First-principles data

In₃VO₇ (#63) / r²SCAN / electron effective mass 1.50 m_e
Y₂NiGeO₆ (#14) / r2SCAN+U / electron effective mass 2.70 m_e
Cs₄Pr₃DyS₈ (#166) / r2SCAN+rVV10 / electron effective mass 0.56 m_e
CuF (I41/amd) / r²SCAN / electron effective mass 1.70 m_e
Tl5Nb2S4Cl9 (Immm) / r2SCAN+rVV10 / electron effective mass 2.10 m_e
BaLa₂Sc₂O₇ (#136) / r²SCAN / electron effective mass 0.94 m_e
BaCeAuSe₃ (#63) / r2SCAN+rVV10 / electron effective mass 1.60 m_e
Tl2PaBr4F2 (C2/m) / r2SCAN+rVV10 / electron effective mass 9.40 m_e
LiW₆CCl₁₈ (#1) / r2SCAN+U / electron effective mass 23.00 m_e
Ag2Mn3Cl8 (R-3m) / r2SCAN+U / electron effective mass 0.41 m_e
Ca₂CuF₈ (#12) / r²SCAN / electron effective mass 16.00 m_e
LaCu2PuO2Te2 (P4mm) / r²SCAN / electron effective mass 25.00 m_e
CuMnPa₂O₈ (#1) / r²SCAN / electron effective mass 8.40 m_e
C₁₈H₈Ag₃N₃O₃ (#15) / r2SCAN+rVV10 / electron effective mass 3.10 m_e
Li₃Er₃SnS₈ (#166) / r²SCAN / electron effective mass 0.33 m_e
SrSnS2 (Pmc21) / r2SCAN+rVV10 / electron effective mass 0.23 m_e